Ti segregated to a substitutional site at the Σ5 (210)[001] STGB in fcc Cu, 0 K tensile test normal to the grain boundary with no lateral cell relaxation, one Ti atom for every 0.14 nm² of boundary, 30-site bicrystal model measuring 3.6 Å in its narrowest direction with a boundary every 12 Å by r2SCAN (remark: not checked against measurements; too small to tell from the scatter between runs) → relative difference in ideal tensile strength (segregated minus clean boundary) -2.7 %